DFT results

rVV10 run on Al3PtCo2Zr3 (No. 189) finished: calculated electronic band gap = 0.00 eV
PBEsol+DMFT run on Cu3BaO4 (No. 65) finished: highest long-lived on-site d-electron moment in the paramagnetic (PM) phase = 0.459 μ_B, max. d-shell μ_inst = 0.909 μ_B
PBEsol run on (11-20)-oriented hexagonal close-packed Sn surface, 8.4 Å thick film finished: E_surf = 0.46 J/m² [experiment: Sn (I41/amd): mean surface energy = 0.685 J/m² (in Sn vapour, wire stretching)]
HISS run on Hg2SnSiAs4 (I-4), (100) surface, 12.0 Å film finished: E_vac − E_VBM = 5.50 eV
SevenNet-l3i5 (machine-learned potential) run on Al6In3BC2 (No. 12) finished: Voigt–Reuss–Hill shear modulus = 21.35 GPa, Hill Young's modulus E_H = 57.36 GPa, maximum zone-centre vibrational frequency of the computational cell = 775.5 cm-1, ν_VRH = 0.343, speed of sound (longitudinal, polycrystalline) = 4.601 km/s, transverse wave speed c_T in a polycrystalline solid = 2.248 km/s
HSE06 run on NbCs2OCl5 (No. 107) finished: calculated maximum bandgap in the neighbourhood of the Fermi energy = 3.392 eV, calculated energy gap between occupied and unoccupied states = 3.392 eV
PBEsol run on HgCuAgSiS4 (No. 82) finished: calculated electronic band gap = 0.39 eV
PBEsol run on Al5Co4Rh (No. 123) finished: volume = 11.6 Å³ per atom
MACE-MPA-0 (machine-learned potential) run on GaAlAs2 (P1), Ge substituting for As (site 1 of 6), 1 in 12 finished: substitution energy E_sub = 1.29 eV
r2SCAN run on Y2Mg3Si3N8 (No. 6), Sb_{Si} defect (site 2 of 2), sublattice concentration 1/6 finished: substitution energy E_sub = 5.72 eV
r2SCAN run on AgRbS3 (No. 15) finished: ΔH_f = -0.52 eV/atom
r2SCAN+rVV10 run on SnCdO2 (No. 6), neutral V_{O} defect (site 2 of 6), 24 atoms/cell finished: mean outward displacement of first-shell atoms from the defect site = -0.121 Å, maximum host-atom displacement = 0.344 Å